Simulation summary

r2SCAN+rVV10 run on clean InP(110) surface after uptake of 8.2 Cl atoms/nm², 1.47 nm² cell (remark: a rebuilt layer, which a real surface needn't reach) finished: mean Bader charge before the modification (surface P bonded to 1 Cl of the added atoms) = -0.82 e, mean Bader charge after the modification (surface P bonded to 1 Cl of the added atoms) = 0.24 e, mean length of the intact back bonds to In before the modification (surface P bonded to 1 Cl of the added atoms) = 2.509 Å, mean length of the intact back bonds to In after the modification (surface P bonded to 1 Cl of the added atoms) = 2.646 Å
LAK ΔSCF on r2SCAN geometries run on amorphous InGaO_x (In/Ga = 1/2), O atom (neighbours Ga at 1.86 Å (which has 4 O), Ga at 1.91 Å (4 O), In at 2.16 Å (5 O)), defect-free, quenched sample 1 (remark: not checked against measurements; a learned potential made the glass) finished: core-level O 1s binding-energy shift (relative to its element's mean in the defect-free film) = 0.49 eV
r2SCAN+rVV10 run on ZrO2 (polar orthorhombic, Pca2_1) co-doped with Gd on 6.25% and Ce on 3.12% of cation sites, with charge-compensating vacancies on 1.56% of the O sublattice, stress-free, one quasi-random Zr29Gd2CeO63 cell, uniform polarization reversal with the polar and spacer layers swapping roles (remark: 4f levels left out) finished: volume per cation site (at the transition state) = 34.61 Å³, calculated band gap (at the transition state) = 2.3 eV
HSE06 + Boltzmann transport with a constant mean free path run on L10 PdZn in #123, r2SCAN structure (remark: not checked against measurements) finished: transverse orbital magnetoresistance Δρ/ρ (averaged over three axes, with field times mean free path at 100 T nm) = 0.71 %, transverse orbital magnetoresistance Δρ/ρ (averaged over three axes, with field times mean free path at 1000 T nm) = 19 %, longitudinal orbital magnetoresistance Δρ/ρ (averaged over three axes, with field times mean free path at 100 T nm) = 0.12 %, longitudinal orbital magnetoresistance Δρ/ρ (averaged over three axes, with field times mean free path at 1000 T nm) = 2.7 %